Calculated properties

Q: What does transition-state theory on rev-vdW-DF2//r²SCAN+rVV10 (no better than guessing on published processes) give for the initial uptake of tetrakis(dimethylamido)molybdenum after the inhibitor aniline (100 Pa; a full layer wherever it stays) on bare Mo(110) versus amorphous Si3N4 with 4.3 NH2 and 4.3 NH per nm² (precursor at 10 Pa) (remark: this method missed its lab check on sticking probabilities; first steps on ideal surfaces, not a film's selectivity; one patch of a glass that a learned potential made; the reference surface relaxed to a lower form; the slab has a lower form; this approach missed its lab check on selectivity)?
A: The log10(R_Mo(110)/R_Si3N4) for uptake at 150 °C is -15.2, the log10(R_Mo(110)/R_Si3N4) for uptake at 250 °C is -12.8 and the log10(R_Mo(110)/R_Si3N4) for uptake at 350 °C is -11.2.